bare Ru(0001) versus 4H-SiC(0001), with one OH on each top Si atom, initial uptake of RuO4 with no inhibitor, gas-phase precursor at a pressure of 10 Pa by transition-state theory on optB88-vdW//r²SCAN+rVV10 (no better than guessing on published processes) (remark: r2SCAN+rVV10 missed its lab check on sticking probabilities; first steps on ideal surfaces, not a film's selectivity; the limits are for a further step that takes 1 s or no time; this approach missed its lab check on selectivity; uptake on Ru(0001) may be too high; uptake on hydroxylated SiC is rough) => lower limit of log10(uptake rate on Ru(0001) / uptake rate on hydroxylated SiC) at 150 °C 15.2, lower limit of log10(uptake rate on Ru(0001) / uptake rate on hydroxylated SiC) at 250 °C 13.0, lower limit of log10(uptake rate on Ru(0001) / uptake rate on hydroxylated SiC) at 350 °C 11.5, upper limit of log10 of the uptake rate on Ru(0001) over that on hydroxylated SiC at 150 °C 25.9, upper limit of log10 of the uptake rate on Ru(0001) over that on hydroxylated SiC at 250 °C 24.1, upper limit of log10 of the uptake rate on Ru(0001) over that on hydroxylated SiC at 350 °C 22.9